| Crystal | Symmetry | System | Theory | Remark | Result |
|---|---|---|---|---|---|
| rhombohedral perovskite lanthanum aluminium oxide | - | (Mg$_{\mathrm{Al}}$–N$_{\mathrm{O}}$) defect complex, charge +2, C1 symmetry, atom: the defect's N, with 2 O, 1 Al and 2 La as neighbours | r2SCAN | - | largest wavenumber from the one-atom partial Hessian (rest of the lattice frozen) 727 1/cm; second-highest vibrational wavenumber from the single-atom partial Hessian (all other atoms frozen) 634 1/cm; single-atom vibrational frequency in the softest direction with all other atoms frozen 526 1/cm |
| 4H-SiC | P63mc | Cd on Si's site, 4H polytype, charge 0, spin 1, on the hexagonal site of Si, about Cs symmetry, nucleus: Si with 4 C at 1.85 to 1.89 Å, 1.85 Å from the atom with the most spin, mean of 2 alike | r2SCAN on HSE06 geometries | - | Voronoi spin population of the atom 0.007 electrons |
| substitutional potassium on an hafnium site in a-Hf$_{41}$Si$_{11}$N$_{48}$ | - | averaged over sites | PBEsol on r2SCAN geometries | not checked against measurements; a learned potential made the glass; some hops differ from the host atom's; only 2 sites gave a value; sites were chosen for an easy hop of the host's atom | E$_{a}$(vacancy hop) − E$_{a}$(Hf self-hop), from barrier difference minus vacancy binding -1.77 eV |
| H2O adsorbed on Si-terminated IrSi(011) (axes b < a < c) precovered with 15.3 Si per nm² | - | 1.57 nm² cell | optB88-vdW//rev-vdW-DF2 | the same calculation in rev-vdW-DF2 missed its lab check on clean surfaces; the surface itself rearranges; the layer is metastable | adsorption energy (negative values indicate binding) -0.47 eV; weakening of adsorption relative to the clean surface (positive if weaker) 0.21 eV |
| α-cristobalite SiO$_{2}$(101) slab bearing 4.9 single silanols (≡Si-OH) per square nanometer of surface | - | band of the Si-O stretch of OH bonded to Si and Zn (one mode per cell) at the reacting site after the step Zn-O-H* + Hf(NMe2)4 → Zn-O-Hf(NMe2)3* + HNMe2 (earlier: ZnMe2 binds at O-H and loses Me as CH4, then H2O replaces the grafted group's Me with OH, releasing CH4), cell area 1.6 nm² | rev-vdW-DF2 | not checked against measurements; the product may have lower forms | infrared intensity I$_{⊥}$ (per cell, field perpendicular to the surface plane) 65 km/mol |
| TiO$_{2}$ in the rutile structure with In on 2 of the Ti sites and H on 2 of the interstitial sites in 8 formula units | - | lowest arrangement found, stress-free, space group Pm, the ideal rutile cell's axes a ≤ b, single domain at 0 K and fixed strain | PBEsol | the same calculation in r2SCAN+rVV10 missed its lab check; the cell is polar, so this may be a frozen ferroelectric's response; undoped rutile TiO2 comes out much too soft | min. principal dielectric constant (static) 25.9; intermediate principal component of the diagonalized static dielectric tensor 56.1; static relative permittivity ε$_{r}$ (maximum principal value) 130 |
| amorphous phase of InGaZnO$_{4}$ (3 K/ps quench) | - | O atom (bonded to 1 In, 1 Ga and 1 Zn; 2.64 Å from the defect) at interstitial H (charge -1; as a hydroxyl; nearest metals Zn at 2.5 Å, In at 2.5 Å, Zn at 2.5 Å, In at 2.6 Å and Zn at 2.6 Å) | r2SCAN | such values missed their lab check; a learned potential made the glass; it may ionize in a larger cell; metals trap two of the electrons, and in HSE06 such forms are almost never as stable as charge +1; includes a lasting rearrangement of the glass | ¹⁷O quadrupole coupling constant (C_Q) 5.05 MHz; η$_{Q}$ 0.23 |
| interstitial O near the interface of amorphous HfO2 on amorphous InGa3Zn2O8 | - | 5.9 Å into the amorphous InGa3Zn2O8 from interface 1, bonded to 1 Ga + 1 O + 1 Zn at charge 0, bonded to 3 Ga at charge -2, Fermi level at the VBM of amorphous InGa3Zn2O8, against O2 molecules | HSE06 | one site in one model; the defect moves or rebonds away from this site; its depth differs with its charge; not checked against measurements | defect formation energy in charge state -1 3.63 eV |
| bilayer of α-In2Se3-type Al2Se3 (fourfold side up) on α-In2Se3-type Al2Se3 (fourfold side down) in AbBcA CaBbC stacking | - | stacking listed bottom to top, anions in uppercase | r2SCAN+rVV10 | not checked against measurements | VB maximum at 0.24 of the Γ-to-M segment (upper vacuum level set to zero) -4.882 eV; layer-projected weight of the valence band maximum (VBM) on layer 1 from the bottom 50 %; layer-projected weight of the valence band maximum (VBM) on layer 2 from the bottom 50 %; conduction band minimum at M relative to the top vacuum level -2.954 eV; share of the CBM partial charge density in layer 1 from the bottom 50 %; share of the CBM partial charge density in layer 2 from the bottom 50 % |
| ZrSe$_{2}$/Al$_{2}$Se$_{3}$ heterobilayer with polar α-In$_{2}$Se$_{3}$-type Al$_{2}$Se$_{3}$ | - | 1×1 stacked on 1×1, lattice mismatch accommodated by straining the polar layer, when its dipole moment, initially directed away from ZrSe$_{2}$, is reversed | HSE06 on r2SCAN+rVV10 geometries | not checked against measurements | change in valence band alignment (VBM of ZrSe$_{2}$ referenced to the polar layer's VBM) -1.911 eV; shift of the ZrSe$_{2}$ conduction band minimum relative to that of the polar layer -1.834 eV; change in the interlayer electrostatic potential offset (mean over ZrSe$_{2}$ atoms minus mean over polar-layer atoms) 1.886 V |
| adsorbate-free Rh(111) surface | - | ordered monolayer of the phosphonic acid C18H39O3P (R-PO(OH)2 → RPO3H* + ½ H2, R = octadecyl) | rev-vdW-DF2 | not checked against measurements; a small difference, which magnifies errors | incremental reaction energy per added molecule (3.22 → 4.02 nm⁻², negative if exothermic) -3.5 eV; incremental reaction energy per added molecule (4.02 → 4.60 nm⁻², negative if exothermic) -2.9 eV |
| germanium | - | (In$_{\mathrm{Ge}}$–F$_{\mathrm{i}}$) defect complex, at the measured lattice, charge 0, C1 but nearly Cs symmetry, local vibrational mode: the 2nd highest of 2 | PBEsol | the cell may be too small | harmonic mode frequency ω (64-site supercell, Brillouin zone sampled at one point) 300 1/cm |
| first saddle point along the path for aqueous-phase Si–N cleavage by H$_{2}$F$_{3}$⁻ in a Si(NHSiH$_{3}$)(NH$_{2}$)$_{2}$–NH$_{2}$ cluster representing silicon nitride | - | 3 further explicit waters, etchant at 1 mol/L, associative path; at this point: Si-F forms | ωB97M-V/SMD//B3LYP-D4 | - | Si–N(leaving group) Wiberg bond index 0.81; charge of the central Si in Knizia's intrinsic atomic orbital scheme 1.75 e; IAO partial charge of the leaving nitrogen atom -1.06 e; Wiberg bond order of the Si–F bond being formed 0.14 |
| hydroxylated α-Al2O3(0001), with 15.3 bridging OH per nm² | - | C atom (in a molecule with no bond to the surface; bonded to O and 2 C; one of 6 alike) of intact adsorbed Ir(acac)3, coverage 0.73 per nm² | PBEsol ΔSCF on r2SCAN+rVV10 geometries | not checked against measurements | core-level C 1s binding-energy shift (relative to C bonded to O and 2 C in gaseous Ir(acac)3) -0.51 eV |
| NaCl-type CaO with 1 Mg substituted for Ca per 16 formula units | - | no external stress | LDA | not checked against measurements | E − E(0.937 rock-salt CaO + 0.063 rock-salt MgO) 42.7 meV per formula unit |
| Lu2Ni2Al | Immm | (101) top surface, current along [11-1], single crystal with fully diffuse surfaces | r2SCAN + a Boltzmann size-effect model | not checked against measurements; its bulk resistivity comes from a calculation that missed its lab check | film resistivity ρ at t = 5 nm, T = 295 K 47.7 μΩ cm; film resistivity ρ at t = 10 nm, T = 295 K 36.9 μΩ cm; film resistivity ρ at t = 20 nm, T = 295 K 31.2 μΩ cm |